r2SCAN+D3(BJ)-ATM predicts that a (101)-oriented Ga5VTi4 surface (space group P4/mmm) (8.1-Å-thick slab) (remark: doubtful: it includes the strain energy of another functional's geometry) has a surface formation energy of 2.1 J m⁻².
HISS predicts that a (010)-oriented CaRbBrI2 surface (space group P21/m) (6.9-Å-thick slab) (remark: doubtful: it includes the strain energy of another functional's geometry) has a surface formation energy of 0.2 J m⁻².
DFT (PBEsol) predicts that the (001) surface of FePTe (space group P21/c) (11.0 Å film) has a surface formation energy of 1.3 J m⁻².
PET-OMAD-S (machine-learned potential) gives the (10-11) surface of Zr5C4 (space group R-3m) (8.6 Å film) a surface formation energy of 3.0 J m⁻².
DFT (PBEsol) gives a (11-20)-oriented CoFe2 surface (space group P-6m2) (3.6-Å-thick slab) a surface formation energy of 2.9 J m⁻².
r2SCAN meta-GGA predicts that a (100)-oriented W2VGeSi5 surface (space group Fmm2) (6.8-Å-thick slab) (remark: doubtful) has a surface formation energy of 2.2 J m⁻².
r2SCAN meta-GGA gives a (010)-oriented NbAlSc2O7 surface (space group Cm) (8.9-Å-thick slab) a surface formation energy of 1.3 J m⁻².
HSE06 hybrid DFT gives a (110)-oriented TiCrCN surface (space group P4mm) (10.4-Å-thick slab) (remark: doubtful: it includes the strain energy of another functional's geometry) a surface formation energy of 1.7 J m⁻².
HSE06 hybrid DFT gives the (100) facet of HfGeO4 (hafnium germanate) (space group P-421m) (6.9-Å-thick slab) a surface formation energy of 1.1 J m⁻².
r2SCAN meta-GGA gives the (001) surface of PbTe2 (space group Pnnm) (9.5 Å film) a surface formation energy of 0.2 J m⁻².
HSE06 hybrid DFT gives a (110)-oriented Zn2Fe surface (space group Cmcm) (10.2-Å-thick slab) (remark: doubtful: it includes the strain energy of another functional's geometry) a surface formation energy of 1.5 J m⁻².
DFT (PBEsol) predicts that a (101)-oriented Ag2MgCa3 surface (space group P4/mmm) (10.4-Å-thick slab) has a surface formation energy of 0.8 J m⁻².